Calculated properties

compound, case, method, remark, result
free-standing (111) slab of polar orthorhombic (Pca21) HfO2 with 5 cation layers, "polar axis c, with 1 × (3 O replaced by 2 N) on each face per 45 Å² cell", PBEsol on r²SCAN+rVV10 geometries, not checked against measurements; includes the effect of the field from its faces' net charge, "surface excess energy per unit area, averaged over the top and bottom surfaces and referenced to the crystal and free NH3 and H2O at 0 K 3.132 J m⁻²; energy with respect to the bulk monoclinic (P21/c) phase and isolated NH3 and H2O molecules at 0 K 938.1 meV per cation; substitution energy relative to the bare film per 3 O replaced with 2 N, with NH3 as reactant and H2O as product (negative if favourable) 4.794 eV"
free-standing (101) slab of polar orthorhombic (Pca21) Hf0.5Zr0.5O2 with 8 cation layers, "polar axis c, Hf and Zr in alternate planes, with 3 H2O taken up on each face per 37 Å² cell", one-shot HSE06 on r²SCAN+rVV10 orbitals and geometries, not checked against measurements; includes the effect of the field from its faces' net charge; it may have no barrier to the lower form; only metastable, "surface excess energy per unit area relative to the parent crystal and gaseous H2O at 0 K, averaged over both sides 0.137 J m⁻²; energy above the monoclinic bulk (space group P21/c), with H2O referenced to the free molecule at 0 K 105.5 meV per cation"